Al2CuRh2FeTi2 (P-4m2) / r2SCAN meta-GGA / mass per unit volume: 7.26 g/cc
PuPdBaS3 (P21/m) / r2SCAN meta-GGA / mass per unit volume: 6.85 g/cc
PdBF5 (C2/c) / r²SCAN+rVV10 / mass per unit volume: 4.06 g/cc
Mn4Ag3SrO12 (Im-3) / r²SCAN+U / mass per unit volume: 6.43 g/cc
IrCoY (Imma) / r2SCAN meta-GGA / mass per unit volume: 11.2 g/cc
SnNi3La2Ge4 (P-4m2) / r2SCAN meta-GGA / mass per unit volume: 7.74 g/cc
Ti2Cs3Br9 (Cmc21) / r²SCAN+U+rVV10 / mass per unit volume: 4.33 g/cc
VCa2N3 (Cmce) / r2SCAN meta-GGA / mass per unit volume: 3.41 g/cc
C8H16B2CaN4 (Ccce) / r²SCAN+rVV10 / mass per unit volume: 1.23 g/cc
GaCo2LaC (Cmcm) / r2SCAN meta-GGA / mass per unit volume: 7.41 g/cc
ordered Sr0.95Ca0.05 (P4/mmm) / r2SCAN meta-GGA / mass per unit volume: 2.51 g/cc
manganese metal (C2/m) / r2SCAN meta-GGA / mass per unit volume: 6.21 g/cc [expt.: Mn (I-43m): density = 7.45 g/cm³ (293 K)]